Simulation summary

PET-OMat-S (machine-learned potential) run on Nb6MoZn (space group I4/mmm) finished: incompressibility = 165 GPa
r2SCAN-L run on ordered Si0.5Ge0.5O2 (space group Cc, monoclinic), biaxial ε_∥ = -0.8%, (001) plane finished: total energy per atom referenced to zero strain = 0.868 meV/atom, direction-averaged in-plane stress σ_ip (positive for tension) = -0.329 GPa
DFT (LDA) run on ZnSiO3 ilmenite, at 2.5 gigapascals finished: calculated E_g (direct) = 4.223 eV
DFT-HSE06 run on Mg2ScWS3O3 (space group P1, triclinic) finished: electronic density of states near the Fermi level (within about 0.4 eV) = 0.205 states/eV per atom, enthalpy of mixing ΔH_mix from the R3 end members Mg2ScWO6 and Mg2ScWS6 = 58.66 meV/atom
DFT-HSE06 run on CdIn2SiN4 (space group I-42m), at 5 GPa finished: lowest zone-center optical phonon frequency (negative if imaginary) = 126.3 cm-1
DFT-HSE06 run on ordered Ge0.125Si0.875 (space group P3m1, trigonal), biaxial ε_∥ = -1.5%, (10-10) plane finished: calculated electronic band gap = 0.70 eV
DFT-HSE06 run on Ni7Al intermetallic (space group I4/mmm, tetragonal), +1.5% (100) biaxial strain, out-of-plane dimension fixed finished: electronic density of states near the Fermi level (within about 0.2 eV) = 0.295 states/eV per atom, spin polarization near E_F = -13.86 %, largest on-site spin moment = 0.994 Bohr magnetons
DFT-PBEsol run on SrCaZn intermetallic (space group P4/nmm, tetragonal) finished: lowest zone-center optical phonon frequency (negative if imaginary) = 64.07 cm-1